{"formula": "orthorhombic SnSr3As4", "sg": "Pnma, orthorhombic", "xc": "r²SCAN+rVV10", "theoretical smallest direct gap including spin–orbit coupling (SOC) [eV]": 0.88}
{"formula": "monoclinic LaTlK2O4", "sg": "P2/m, monoclinic", "xc": "DFT-r2SCAN", "theoretical smallest direct gap including spin–orbit coupling (SOC) [eV]": 1.72}
{"formula": "monoclinic SrBiO4B", "sg": "P2_1/c, monoclinic", "xc": "DFT-r2SCAN", "theoretical smallest direct gap including spin–orbit coupling (SOC) [eV]": 3.60}
{"formula": "C4H4O6Pb", "sg": "P212121", "xc": "r²SCAN+rVV10", "theoretical smallest direct gap including spin–orbit coupling (SOC) [eV]": 4.05}
{"formula": "monoclinic Ta2SrS6", "sg": "C2/m, monoclinic", "xc": "r²SCAN+rVV10", "theoretical smallest direct gap including spin–orbit coupling (SOC) [eV]": 1.62}
{"formula": "rhombohedral ScTl2CsI6", "sg": "R3, rhombohedral", "xc": "r²SCAN+rVV10", "theoretical smallest direct gap including spin–orbit coupling (SOC) [eV]": 2.26}
{"formula": "cubic AgLiTe", "sg": "F-43m, cubic", "xc": "DFT-r2SCAN", "theoretical smallest direct gap including spin–orbit coupling (SOC) [eV]": 1.03}
{"formula": "monoclinic TeBr4", "sg": "C2/c, monoclinic", "xc": "r²SCAN+rVV10", "theoretical smallest direct gap including spin–orbit coupling (SOC) [eV]": 2.31}
{"formula": "Rb3Tl3HgCl8", "sg": "R-3m", "xc": "r²SCAN+rVV10", "theoretical smallest direct gap including spin–orbit coupling (SOC) [eV]": 3.25}
{"formula": "monoclinic BaTe2", "sg": "C2/c, monoclinic", "xc": "r²SCAN+rVV10", "theoretical smallest direct gap including spin–orbit coupling (SOC) [eV]": 0.53}
{"formula": "orthorhombic PdHgCsF5", "sg": "Imma, orthorhombic", "xc": "DFT-r2SCAN", "theoretical smallest direct gap including spin–orbit coupling (SOC) [eV]": 1.22}
{"formula": "cubic KSbO3", "sg": "Fd-3m, cubic", "xc": "DFT-r2SCAN", "theoretical smallest direct gap including spin–orbit coupling (SOC) [eV]": 2.46}